{"formula": "bare W(110) versus amorphous Si3N4 with 4.3 NH2 and 4.3 NH per nm²", "case": "initial uptake of methoxo(methyl)bis(methylcyclopentadienyl)hafnium after the inhibitor trimethoxy(propyl)silane (100 Pa; a layer with a one-molecule gap in each cell wherever it stays), p_precursor = 10 Pa", "xc": "transition-state theory on r2SCAN+rVV10 (no better than guessing on published processes)", "remark": "this method missed its lab check on sticking probabilities; first steps on ideal surfaces, not a film's selectivity; one patch of a glass that a learned potential made; the slab has a lower form; this approach missed its lab check on selectivity", "log10 of the uptake rate on W(110) over that on Si3N4 (150 °C)": 8.5}